Calculations on CsBaSbBr6 (space group P312) with LDA (remark: doubtful: it relaxed to a cell whose proportions differ from the given one's by over 8%) yield a one-third of the trace of the high-frequency dielectric tensor of 3.558, a direction-averaged n(0) of 1.886 and a birefringence (n_e − n_o) of -0.069.

Calculations on Al2PBi (space group I-42d) with PBEsol (remark: doubtful) yield a one-third of the trace of the high-frequency dielectric tensor of 12.64 and a direction-averaged n(0) of 3.556.